Calculated properties

1. cyclo[C(CHC)CHCHCHCH]* → CHCHCHC(CH)CHC* on Rh(111): RPBE//rev-vdW-DF2 (remark: not checked against measurements) reaction energy for separately adsorbed reactants and products 0.67 eV
2. transition state (Al(CH₃)₃ + Si(OH)(NH₂)₃ → Al(OSi(NH₂)₃)(CH₃)₂ + CH₄, gas phase), singlet path; second reactant: a molecular model of a silanol on nitride; surface modeled: silicon nitride: ωB97X-D3(BJ) abs(ν_imag) 1220 cm^-1, internuclear distance R(Al–H) of the additional bond between the two reactant fragments 1.81 Å, Mayer bond order of the additional Al–H bond between the two reactants 0.15, sum of Hirshfeld atomic charges Σq over the fragment from reactant 1 -0.05 e
3. Al₂SiO₅ (amorphous), one H2 molecule, static geometry at the minimum-energy site of one simulation cell, centre 2.48 Å from the closest atom of the guest-free glass, closest contact H···O = 2.30 Å: r²SCAN+rVV10 (remark: a learned potential made the glass; bonds of the glass change; counted from a lower form of the glass) overall charge on the molecule by Bader partitioning 0.00 e, length of the intramolecular bond (r_intra) 0.746 Å, maximum displacement d_max of any glass atom 0.66 Å, host strain energy 0.02 eV
4. gas-phase reaction NbCl5(OH2) → NbCl5 + H2O: PBE0-D3(BJ) d(Nb-O) to the leaving ligand in the reactant 2.328 Å, total Wiberg-Mayer bond index to the leaving ligand 0.26, inverse compliance constant of the breaking bond 69 N/m, QTAIM charge of the leaving ligand in the reactant 0.06 e, vertical bond dissociation energy, electronic energy only 93 kJ/mol
5. β-Si3N4 (P63/m), Nb on Si's site, in its lowest form at each charge: HSE06 (remark: not checked against measurements) relaxation volume in charge state +1 with the Fermi level at the valence band maximum 8.9 Å³, relaxation volume for q = +1, EF at the CBM 11.2 Å³, dE_f/dε_∥ ((001) biaxial strain, tension positive, charge state +1, EF = E_VBM) -183 meV/%, strain derivative of the defect formation energy for uniaxial stress along [100] (tensile strain positive), charge state +1, EF at the VBM, minimum over defect orientations -91 meV/%, max ∂E_form/∂ε for [100] uniaxial stress, tension positive, maximum taken over orientations, charge state q = +1, εF = VBM -26 meV/%
6. amorphous Al2O3 with 7.2 OH per nm², C atom (bonded to 3 H and B; C-B 1.61 Å) of intact adsorbed BMe3, coverage 0.90 per nm²: r²SCAN+rVV10 (remark: one small patch, and a learned potential made the glass; the surface is metastable, as it has a lower form) d_min(C–H) 1.09 Å, largest bonded C–H distance 1.10 Å, vertical distance above the highest heavy atom of the adsorbate-free surface 2.0 Å
7. N(CH₃)₂/Mo(321), lateral cell area: 1.11 nm²: RPBE//rev-vdW-DF2 adsorbate formation energy, averaged over all adsorbates at 6.3/nm², with respect to CH₄(g), NH₃(g) and H₂(g) 2.58 eV
8. GaInZnO₄ (No. 160), Gd_{Zn} defect: r²SCAN with HSE06 band edges + a hydrogenic model with r²SCAN's band mass (remark: the host's gap may be too narrow; this method missed its lab check; 4f levels left out) (+/0) charge transition level above the VBM 3.00 eV, donor ionization energy (+/0) 0.03 eV